Computed values

rhombohedral CaVO₂ [R3̄m, No. 166] was studied in r2SCAN+U, where its stabilisation energy of non-collinear magnetic order with respect to the lowest-energy collinear order equals 6.8 meV per magnetic atom, its energy gain of noncollinear order at fixed geometry equals 13.9 meV per magnetic atom, its E(lowest coplanar or collinear) − E(noncoplanar) equals 0.0 meV per magnetic atom, its stabilisation energy of the lowest-energy order found (collinear or non-collinear) with respect to the candidate's own magnetic order equals 6.8 meV per magnetic atom, its angle between the nearest non-collinear spins equals 120 ° and its resultant moment per magnetic site with spin orientations relaxed equals 0.00 Bohr magnetons.

Within DFT (r2SCAN), D019 Mn₃Ga is found to have a stabilisation energy of non-collinear magnetic order with respect to the lowest-energy collinear order of 76.8 meV per magnetic atom, an energy gain of noncollinear order at fixed geometry of 88.5 meV per magnetic atom, an E(lowest coplanar or collinear) − E(noncoplanar) of 0.0 meV per magnetic atom, a stabilisation energy of the lowest-energy order found (collinear or non-collinear) with respect to the candidate's own magnetic order of 76.8 meV per magnetic atom, an angle between the nearest non-collinear spins of 120 ° and a resultant moment per magnetic site with spin orientations relaxed of 0.00 Bohr magnetons.